Computed values

PBE0-D3(BJ)//ωB97X-D3(BJ) predicts that gaseous SiH2FCl (name: chlorofluorosilane) (remark: not checked against measurements; the ion is at best metastable) has a negative-ion vertical detachment energy of 2.33 eV.
transition-state theory on RPBE with r²SCAN+rVV10's prefactor gives Cu/Ir(2 ML)/Ru(0001) (single adatom, pseudomorphic film) (remark: not checked against measurements; the added element's arrangement is assumed; only a scale, as the barrier is under 3 kT) a Γ_hop per path in the easiest direction at 250 °C of 1.2e+11 s⁻¹ and a Γ_hop per path in the easiest direction at 400 °C of 2.3e+11 s⁻¹.
DLPNO-CCSD(T)/CBS//B3LYP-D4 plus ωB97M-V/SMD solvation predicts that the cleavage of the Ge–H bond in the GeH2(SiH3)–H cluster model of SiGe by OH⁻ in aqueous solution (3 further explicit waters, etchant at 1 mol/L, direct path with no adduct) (remark: this method missed its lab check; no saddle was found, so a constrained structure stands in for it) has a Gibbs free energy change from the isolated reactants to the first transition state, where the germanium–oxygen bond forms and the germanium–hydrogen bond breaks, at 25 °C of 132.9 kJ mol⁻¹.
B3LYP-D4/C-PCM predicts that Si–O bond cleavage in SiF3-OSi(NH2)3 (silicon oxynitride cluster model) by H2O in aqueous solution (3 further explicit waters, in pure water, associative path) (remark: this method missed its lab check; a lower path may exist) has a Gibbs free energy increase at 25 °C between the two points that define the ωB97M-V barrier of 58.5 kJ mol⁻¹.
ωB97M-V//ωB97X-D3(BJ) predicts that the gas-phase dissociative ionization e⁻ + BMe(PH3) → B(PH3)⁺ + CH3 + 2 e⁻ (remark: not checked against measurements; a ground state's spin is unsure) has an Eth (thermochemical, 0 K) of 10.37 eV.
r²SCAN+rVV10 gives Ni adatom on substrate-free graphene with a V2 (divacancy) defect (where it lands) (remark: this method missed its lab check) a distance of the atom from the monolayer mid-plane of 0.01 Å.
harmonic transition-state theory on RPBE//rev-vdW-DF2 gives the elementary step C2H6* → C2H5* + H* on Si-terminated MoSi2(10-11) (hexagonal phase) (remark: the reactant is unbound in this method, so this means little) a log10 of the forward rate constant in s⁻¹ at 200 °C of -6.6, a log10 of the forward rate constant in s⁻¹ at 300 °C of -3.6 and a log10 of the forward rate constant in s⁻¹ at 400 °C of -1.4.
PBE0-D3(BJ) predicts that the gas-phase reaction ZrMe4 + H2O → ZrMe3(OH) + CH4 (remark: not checked against measurements; the reactants first form a complex; the barrier from the reactants' complex may be much higher) has a one-step enthalpic barrier at 298 K, measured from the isolated reactants of -16.6 kJ mol⁻¹ and a ΔS‡ (298 K, 1 bar), one step, relative to separated reactants of -144 J/(mol K).
ωB97M-V//ωB97X-D3(BJ) gives the gas-phase dissociation Mo(MeCp)(NO)⁺ → Mo(NO) + MeCp⁺ (remark: not checked against measurements; spin-contaminated; a ground state's spin is unsure) a dissociation energy (T = 0 K) of 5.33 eV.
optB88-vdW//rev-vdW-DF2 gives an adlayer of TiCp on Si-terminated C54-TiSi2(111) (1.82 nm² cell) (remark: not checked against measurements) an adlayer formation energy per adsorbate at 3.9/nm², with bulk Ti, gaseous CH4 and gaseous H2 as reference states of 3.64 eV.
ωB97M-V/SMD//B3LYP-D4 with 12 explicit outer waters gives the aqueous equilibrium [TaO(OH)3(H2O)2] + C2H5NO2 ⇌ [Ta(C2H4NO2)(OH)4] + 2 H2O (ligand, in any protonation state: acetohydroxamate) (remark: not checked against measurements, and ωB97M-V/SMD's mean absolute error on binding constants is 1.8 log units) a log10 equilibrium constant (25 °C) of 6.4 and a standard Gibbs free energy change for the reaction at 25 °C of -36.4 kJ mol⁻¹.
HISS predicts that interstitial O in amorphous In-Ga-Zn oxide (In:Ga:Zn = 3:2:1) (at a site where it rests at charge 0 as a peroxide ion, with O bonded to In at 2.35 Å, In at 2.38 Å, In at 2.44 Å, and O bonded to In at 2.13 Å, In at 2.17 Å, In at 2.43 Å) (remark: a learned potential made the glass; not checked against measurements, and a related check on crystals missed; a single hole may be bound too weakly; one site in one model) has a correlation energy U of 0.21 eV.